triclinic Ba2SSeTe2 [P1], (001) in-plane biaxial strain of +2.4% by HSE06 => longest Ba–X distance (X = first-shell neighbor) 3.652 Å, strain perpendicular to the (001) plane -2.338 %
orthorhombic Ag4BaGe2Si2Sr [Amm2], (001) in-plane biaxial strain of +4.5% by r2SCAN => longest Ba–X distance (X = first-shell neighbor) 3.562 Å, strain perpendicular to the (001) plane -3.724 %
triclinic Al2BaSe6Si [P1] by HSE06 => longest Ba–X distance (X = first-shell neighbor) 3.882 Å
orthorhombic BaN8OSi6 [Imm2], external pressure of 6 GPa by r2SCAN => longest Ba–X distance (X = first-shell neighbor) 2.790 Å, relative change in volume ΔV/V0 -3.149 %
BaCu3O4 [Cmmm], +2% biaxial strain in the (010) plane by r2SCAN => longest Ba–X distance (X = first-shell neighbor) 2.847 Å, strain perpendicular to the (010) plane -0.970 %